| formula | symmetry | system | method | electron affinity (EA) [eV] |
|---|---|---|---|---|
| CuGeNO | Pmc21 | (010) surface, 13.5 Å film | HSE06 | 4.17 |
| MgHg2Te3 | Cc | (010) surface, 13.7 Å film | PBEsol+D3(BJ) | 4.11 |